{"compound": "monoclinic hafnia", "system": "C on the O site (C_O), oxygen site having 4 hafnium neighbours, mean distance 2.20 Å, excess of spin-up over spin-down worth 0 μB at charge 0 and 1 μB at charge -1", "method": "HISS", "remark": "one charge is never the lowest (negative U); a lower electronic state was found; the host also self-traps holes; such values missed their lab check", "vertical PL energy, valence band hole captured by the defect at q = -1 [eV]": 1.34}
{"compound": "alpha-quartz SiO2", "space_group": "P3221", "system": "Hf on Si's site next to a vacancy of O, net spin 1 μB at charge +1 and 0 μB at charge 0", "method": "r2SCAN meta-GGA", "remark": "one charge is never the lowest (negative U); such energies were too low in their lab check", "vertical luminescence energy for conduction-band electron capture, initial defect charge +1 [eV]": 3.27, "vertical photoionisation energy for electron release from charge state 0 [eV]": 6.17, "vertical PL energy, valence band hole captured by the defect at q = 0 [eV]": 0.44, "E_abs for hole photoemission to the valence band from q = +1 (vertical) [eV]": 3.33}
{"compound": "β-Si3N4", "space_group": "P63/m", "system": "N on Si's site, net spin 1 μB at charge 0 and 0 μB at charge -1, in a metastable form at charge 0", "method": "HISS", "remark": "such values missed their lab check", "vertical luminescence energy for conduction-band electron capture, initial defect charge 0 [eV]": 3.36, "vertical photoionisation energy for electron release from charge state -1 [eV]": 5.35, "vertical PL energy, valence band hole captured by the defect at q = -1 [eV]": 1.28, "E_abs for hole photoemission to the valence band from q = 0 (vertical) [eV]": 3.26}
{"compound": "4H-silicon carbide", "system": "Ga-vacancy pair (Ga_Si–V_C), hk configuration, Si(h) and C(k) sites, total magnetic moment 0 μ_B for q = +1 and 1 μ_B for q = 0", "method": "r2SCAN meta-GGA", "remark": "such energies were too low in their lab check", "vertical luminescence energy for conduction-band electron capture, initial defect charge +1 [eV]": 0.52, "vertical photoionisation energy for electron release from charge state 0 [eV]": 1.43, "vertical PL energy, valence band hole captured by the defect at q = 0 [eV]": 1.18, "E_abs for hole photoemission to the valence band from q = +1 (vertical) [eV]": 2.08}
{"compound": "hexagonal gallium(III) nitride", "system": "gallium–nitrogen divacancy (V_Ga–V_N), net spin moment: 1 μB for charge +1, 0 μB for charge 0", "method": "HSE06 hybrid DFT", "remark": "such energies were too low in their lab check", "vertical luminescence energy for conduction-band electron capture, initial defect charge +1 [eV]": 1.33, "vertical photoionisation energy for electron release from charge state 0 [eV]": 2.54, "vertical PL energy, valence band hole captured by the defect at q = 0 [eV]": 0.67, "E_abs for hole photoemission to the valence band from q = +1 (vertical) [eV]": 1.88}
{"compound": "InGaZnO₄ (IGZO)", "space_group": "P2/m", "system": "Zn-on-Ga antisite (Zn_Ga), ordered-cation model, N↑ − N↓ equivalent to 1 μB at q = 0 and 0 μB at q = -1", "method": "HSE06 hybrid DFT", "remark": "such energies were too low in their lab check", "vertical luminescence energy for conduction-band electron capture, initial defect charge 0 [eV]": 1.33, "vertical photoionisation energy for electron release from charge state -1 [eV]": 3.01, "E_abs for hole photoemission to the valence band from q = 0 (vertical) [eV]": 1.69}
{"compound": "diamond cubic silicon", "space_group": "Fd3̄m", "system": "Ga-vacancy complex (Ga_Si–V_Si), net spin moment: 1 μB for charge 0, 2 μB for charge -1", "method": "r2SCAN meta-GGA", "remark": "the spin is unsure; such energies were too low in their lab check", "vertical luminescence energy for conduction-band electron capture, initial defect charge 0 [eV]": 0.18, "vertical photoionisation energy for electron release from charge state -1 [eV]": 0.41, "vertical PL energy, valence band hole captured by the defect at q = -1 [eV]": 0.36, "E_abs for hole photoemission to the valence band from q = 0 (vertical) [eV]": 0.59}
{"compound": "monoclinic zirconium dioxide", "system": "Ru on the Zr site (Ru_Zr), net spin moment: 0 μB for charge -2, 1 μB for charge -3", "method": "DD-r2SCAN", "remark": "a lower electronic state was found; one charge is never the lowest (negative U); the host also self-traps holes; such values missed their lab check", "vertical PL energy, valence band hole captured by the defect at q = -3 [eV]": 2.92}